Calculated properties

crystal  space group  case  theory  remark  result
an isolated pair of neutral He and Ba atoms  -  lowest electronic state found, relative to the separate atoms  scalar-relativistic CCSD(T)  not checked against measurements  E$_{int}$ at R = 0.1 Å 7462.0 eV; E$_{int}$ at R = 0.125 Å 5175.1 eV; E$_{int}$ at R = 0.15 Å 3796.7 eV; E$_{int}$ at R = 0.2 Å 2263.2 eV; E$_{int}$ at R = 0.25 Å 1444.3 eV; E$_{int}$ at R = 0.3 Å 964.9 eV
palladium monosilicide (PdSi)  Pnma  Va$_{\mathrm{Pd}}$ center  RPBE + transition-state theory with r2SCAN vibrations  the same calculation in r2SCAN missed its lab check on diffusion in compounds; a lower path may exist  log10 of the defect diffusion coefficient along the c axis in cm²/s at 300 °C -18.3
amorphous HfO$_2$ with 6.7×10¹⁴ OH/cm²  -  reaction O-[C3H9Si]* + HfCp2Cl2 → O-Hf(C5H5)2Cl* + [C3H9Si]Cl (HfCp2Cl2 = dichlorobis(cyclopentadienyl)hafnium) at a full inhibitor layer of (dimethylamino)trimethylsilane (bound by SiMe3(NMe2) + H* → SiC3H9* + C2H7N; 2.5 per nm²), 1.19 nm² cell  r2SCAN+rVV10  an unconfirmed saddle; one patch of a glass that a learned potential made  Bader charge on the reacting O atom in the transition state -1.42 e; Bader charge on the reacting Si atom in the transition state 3.02 e; Bader charge on the reacting Hf atom in the transition state 2.28 e; Bader charge on the reacting Cl atom in the transition state -0.70 e
clean MgO(100) slab  -  reaction Mg(CH3COO)2* + 2 H* (on O) → Mg vacancy holding 2 H + Mg(CH3COO)2(g) at a top Mg atom (originally bonded to 5 O), 1.41 nm² cell  ωB97M-V//r2SCAN+rVV10  not checked against measurements; a state may be metastable  E$_{des}$ of the etch product 3.09 eV
MoN(CO)* → MoN* + CO* on Mo(110)  -  -  r2SCAN+rVV10//rev-vdW-DF2  this method puts whole depositions too far uphill  reaction energy for separately adsorbed reactants and products 0.63 eV
surface vacancy on fcc Al(331)  -  ideal cut  r2SCAN meta-GGA  this method missed its lab check on pure metals' adatoms  hopping barrier along [-110] 0.63 eV; total diffusion barrier along [-110] (formation energy plus migration barrier) 0.83 eV; migration energy perpendicular to [-110] 1.34 eV; total diffusion barrier perpendicular to [-110] (formation energy plus migration barrier) 1.54 eV
zirconium trialuminide (Al$_3$Zr)  I4/mmm  0.2 at.% excess Zr, D023 structure  PBEsol + dilute-defect thermodynamics  the same calculation in r2SCAN missed its lab check on diffusion in compounds; a lower path may exist  E$_a$ = E$_f$ + E$_m$ for diffusion in the ab plane mediated by Al antisite-vacancy pairs at 300 °C, effective value 9.47 eV; Q$_{eff}$ for basal-plane diffusion via divacancies at 300 °C, E$_f$ + E$_m$ 6.02 eV
H interstitial near the amorphous HfO$_2$/monolayer WSe$_2$ interface  -  0.3 Å into the monolayer WSe2 from interface 1, bonded to 1 O at charge +1, bonded to 1 Hf at charge -1  HSE06+D3(BJ)  one site in one model; its depth differs with its charge; this method missed its lab check; includes rebonding  ΔQ (+1/-1) 7.3 amu^½ Å